{"compound": "Pd3Zn/Rh(111) at −2% strain, 285 °C", "method": "PBE", "lowest second-layer exchange energy [eV]": 0.46, "E_ads(CO) [eV]": -1.51, "νM–CO (atop) [cm-1]": 435, "vibrational frequency of the C–O stretch of CO on the atop site [cm-1]": 2057}